{"compound": "wurtzite GaN alloyed with Gd at 8.33% of the cation sites", "system": "(0001) film, equibiaxial strain -2%, one SQS realization (Ga₄₄Gd₄N₄₈), single polarization domain", "method": "r²SCAN+rVV10", "remark": "not checked against measurements", "piezoelectric constant e33 [C/m²]": 0.70, "piezoelectric constant e31 [C/m²]": -0.64, "piezoelectric constant e15 [C/m²]": -0.44, "clamped-film piezoelectric coefficient e31,f [C/m²]": -0.87}